[Fe(C6H4O2)(H2O)4] dissolved in water (octahedral, quintet, ligand bound by 2 phenolic O; ligand, in any protonation state: catecholate) was studied in B3LYP-D4/C-PCM with no outer waters, where its O-H bond length of the most positive H equals 0.971 Å, its zero-point energy equals 476.2 kJ/mol and its coordination number of Fe equals 6.
[Sc(C2H6O7P2)(H2O)5]⁺(aq) (capped trigonal prismatic, singlet, ligand bound by 2 phosphoryl O, protonated at alcohol O and phosphoryl O ×2; ligand, in any protonation state: 1-hydroxyethane-1,1-diphosphonate) was studied in B3LYP-D4/C-PCM with no outer waters, where its O-H bond length of the most positive H equals 0.974 Å, its zero-point energy equals 614.1 kJ/mol and its coordination number of Sc equals 7.
aqueous [CoCl2(H2O)4]⁺ (octahedral, singlet) was studied in B3LYP-D4/C-PCM with no outer waters (remark: a closed shell was kept, though an open one is lower), where its O-H bond length of the most positive H equals 0.975 Å, its zero-point energy equals 280.5 kJ/mol and its coordination number of Co equals 6.
Within B3LYP-D4/C-PCM with no outer waters, [Ru(NH3)2(OH)(H2O)3]⁺(aq) (octahedral coordination, spin singlet) is found to have a O-H bond length of the most positive H of 0.970 Å, a zero-point energy of 431.6 kJ/mol and a coordination number of Ru of 6.
aqueous [Co(C6H4O2)(H2O)4] (octahedral, quartet, ligand bound by 2 phenolic O; ligand, in any protonation state: catecholate) was studied in B3LYP-D4/C-PCM with no outer waters, where its O-H bond length of the most positive H equals 0.970 Å, its zero-point energy equals 479.2 kJ/mol and its coordination number of Co equals 6.
Within B3LYP-D4/C-PCM with no outer waters, [Sn(C2O4)(OH)4]²⁻(aq) (octahedral, singlet, ligand bound by 2 carboxyl O; ligand, in any protonation state: oxalate) is found to have a O-H bond length of the most positive H of 0.970 Å, a zero-point energy of 202.3 kJ/mol and a coordination number of Sn of 6.
[Sn(NH3)(OH)(H2O)3]⁺(aq) (roughly square pyramidal, singlet) was studied in B3LYP-D4/C-PCM with no outer waters, where its O-H bond length of the most positive H equals 0.972 Å, its zero-point energy equals 314.5 kJ/mol and its coordination number of Sn equals 5.
Within B3LYP-D4/C-PCM with no outer waters, [PtCl3(OH)3]²⁻(aq) (octahedral coordination, spin singlet) is found to have a O-H bond length of the most positive H of 0.971 Å, a zero-point energy of 114.1 kJ/mol and a coordination number of Pt of 6.
[Cu(C2H4N4)(H2O)2]⁺(aq) (T-shaped, singlet, ligand bound by 1 ring N, protonated at ring N; ligand, in any protonation state: 3-amino-1,2,4-triazole) was studied in B3LYP-D4/C-PCM with no outer waters, where its O-H bond length of the most positive H equals 0.971 Å, its zero-point energy equals 331.5 kJ/mol and its coordination number of Cu equals 3.
Hf(OH)(H2O)7³⁺ (aq) (singlet complex with a dodecahedral structure) was studied in B3LYP-D4/C-PCM with no outer waters, where its O-H bond length of the most positive H equals 0.973 Å, its zero-point energy equals 492.5 kJ/mol and its coordination number of Hf equals 8.
[SiO2(OH)2]²⁻(aq) (tetrahedral geometry, singlet state) was studied in B3LYP-D4/C-PCM with no outer waters, where its O-H bond length of the most positive H equals 0.967 Å, its zero-point energy equals 88.7 kJ/mol and its coordination number of Si equals 4.
the monoanion [Hf(C2H3O2)(OH)4(H2O)]⁻ in water solution (octahedral, singlet, ligand bound by 1 carboxyl O; ligand, in any protonation state: acetate) was studied in B3LYP-D4/C-PCM with no outer waters, where its O-H bond length of the most positive H equals 0.970 Å, its zero-point energy equals 322.4 kJ/mol and its coordination number of Hf equals 6.
Within B3LYP-D4/C-PCM with no outer waters, the monoanion [Ru(C6H4O2)2(H2O)2]⁻ in water solution (octahedral, doublet, ligand bound by 4 phenolic O; ligand, in any protonation state: catecholate) is found to have a O-H bond length of the most positive H of 0.972 Å, a zero-point energy of 587.7 kJ/mol and a coordination number of Ru of 6.
[Ce(NH2O)(H2O)6]²⁺ dissolved in water (distorted dodecahedral, doublet, ligand bound by 1 O on N and 1 amine N; ligand, in any protonation state: hydroxylamine) was studied in B3LYP-D4/C-PCM with no outer waters, where its O-H bond length of the most positive H equals 0.970 Å, its zero-point energy equals 445.5 kJ/mol and its coordination number of Ce equals 8.
aqueous [Sb(NH2OH)(OH)3] (seesaw, singlet, ligand bound by 1 amine N, protonated at O on N; ligand, in any protonation state: hydroxylamine) was studied in B3LYP-D4/C-PCM with no outer waters, where its O-H bond length of the most positive H equals 0.972 Å, its zero-point energy equals 212.1 kJ/mol and its coordination number of Sb equals 4.
[Cr(C3H4N2)(OH)(H2O)4]²⁺ dissolved in water (octahedral, quartet, ligand bound by 1 ring N, protonated at ring N; ligand, in any protonation state: imidazole) was studied in B3LYP-D4/C-PCM with no outer waters, where its O-H bond length of the most positive H equals 0.973 Å, its zero-point energy equals 494.2 kJ/mol and its coordination number of Cr equals 6.
Within B3LYP-D4/C-PCM with no outer waters, the monoanion [Si(C7H4O3)(OH)3]⁻ in water solution (trigonal bipyramidal, singlet, ligand bound by 1 carboxyl O and 1 phenolic O; ligand, in any protonation state: salicylate) is found to have a O-H bond length of the most positive H of 0.968 Å, a zero-point energy of 373.5 kJ/mol and a coordination number of Si of 5.
Within B3LYP-D4/C-PCM with no outer waters, aqueous [Ru(C6H5O3)(H2O)4]²⁺ (octahedral, doublet, ligand bound by 1 carbonyl O and 1 phenolic O; ligand, in any protonation state: maltolate) is found to have a O-H bond length of the most positive H of 0.974 Å, a zero-point energy of 538.7 kJ/mol and a coordination number of Ru of 6.
[Cr(NH3)4(OH)(H2O)]²⁺ dissolved in water (S = 3/2 state in an octahedral environment) was studied in B3LYP-D4/C-PCM with no outer waters, where its O-H bond length of the most positive H equals 0.972 Å, its zero-point energy equals 507.9 kJ/mol and its coordination number of Cr equals 6.
Within B3LYP-D4/C-PCM with no outer waters, [CrO2Cl(OH)] dissolved in water (tetrahedral geometry, singlet state) is found to have a O-H bond length of the most positive H of 0.980 Å, a zero-point energy of 57.1 kJ/mol and a coordination number of Cr of 4.
[Fe(HCO3)(OH)(H2O)4]⁺(aq) (octahedral, sextet, ligand bound by 1 O, protonated at O; ligand, in any protonation state: carbonate) was studied in B3LYP-D4/C-PCM with no outer waters, where its O-H bond length of the most positive H equals 0.972 Å, its zero-point energy equals 369.6 kJ/mol and its coordination number of Fe equals 6.
the monoanion [Pb(C6H5O7)(H2O)2]⁻ in water solution (roughly square pyramidal, singlet, ligand bound by 1 alcohol OH and 2 carboxyl O, protonated at coordinated alcohol O; ligand, in any protonation state: citrate) was studied in B3LYP-D4/C-PCM with no outer waters, where its O-H bond length of the most positive H equals 0.971 Å, its zero-point energy equals 430.6 kJ/mol and its coordination number of Pb equals 5.
Within B3LYP-D4/C-PCM with no outer waters, aqueous [Cu(C6H15NO3)(H2O)]⁺ (roughly tetrahedral, singlet, ligand bound by 2 alcohol OH and 1 amine N, protonated at alcohol O and coordinated alcohol O ×2; ligand, in any protonation state: triethanolamine) is found to have a O-H bond length of the most positive H of 0.970 Å, a zero-point energy of 651.2 kJ/mol and a coordination number of Cu of 4.
[Al(C7H5O2)(H2O)5]²⁺ dissolved in water (octahedral, singlet, ligand bound by 1 carboxyl O; ligand, in any protonation state: benzoate) was studied in B3LYP-D4/C-PCM with no outer waters, where its O-H bond length of the most positive H equals 0.972 Å, its zero-point energy equals 609.5 kJ/mol and its coordination number of Al equals 6.